First-principles data

Crystal  Symmetry  System  Functional  Remark  Result
monoclinic HfO2  P2_1/c  Cd_Hf, most favourable atomic arrangement for each defect charge  r2SCAN  not checked against measurements  relaxation volume of the defect with charge -2, electron chemical potential at the VBM 9.0 Å^3; ΔV_rel (q = -2, EF = EC) 7.3 Å^3; rate of change of the formation energy with equibiaxial tensile strain in (001), charge -2, Fermi level at the top of the valence band -189 meV/%; first derivative of the defect formation energy with respect to tensile strain, [100] uniaxial stress, q = -2, Fermi level pinned at the top of the valence band -120 meV/%
diamond cubic Si  Fd-3m  As on Si's site next to As on Si's site, in its lowest form at each charge  HSEsol  the pair may not be bound  relaxation volume of the defect with charge +2, electron chemical potential at the VBM 5.1 Å^3; ΔV_rel (q = +2, EF = EC) -0.3 Å^3; rate of change of the formation energy with equibiaxial tensile strain in (001), charge +2, Fermi level at the top of the valence band -40 meV/%; first derivative of the defect formation energy with respect to tensile strain, [110] uniaxial stress, q = +2, Fermi level pinned at the top of the valence band -18 meV/%
cubic GaP  -  Co_Ga, most favourable atomic arrangement for each defect charge  DD-r2SCAN  not checked against measurements  relaxation volume of the defect with charge 0 -4.1 Å^3; formation energy sensitivity to equibiaxial tensile strain in the (001) plane for the defect with charge 0, ∂E_form/∂ε 27 meV/%; strain derivative of the defect formation energy for uniaxial stress along [110] (tensile strain positive), charge state 0, minimum over defect orientations -9 meV/%; rate of change of the formation energy with uniaxial-stress tensile strain along [110], q = 0, highest value over orientations 35 meV/%
wurtzite AlN  P63mc  B on Al's site next to a vacancy of Al, in its lowest form at each charge  r2SCAN  not checked against measurements  relaxation volume of the defect with charge -1, electron chemical potential at the VBM -6.5 Å^3; ΔV_rel (q = -1, EF = EC) -13.3 Å^3; rate of change of the formation energy with equibiaxial tensile strain in (001), charge -1, Fermi level at the top of the valence band -31 meV/%; rate of change of the formation energy with uniaxial-stress tensile strain along [100], q = -1, Fermi energy at the valence band edge, lowest value over orientations -39 meV/%; upper limit over orientations of the formation energy vs. tensile strain slope, uniaxial stress along [100], charge -1, Fermi energy at the valence band edge 14 meV/%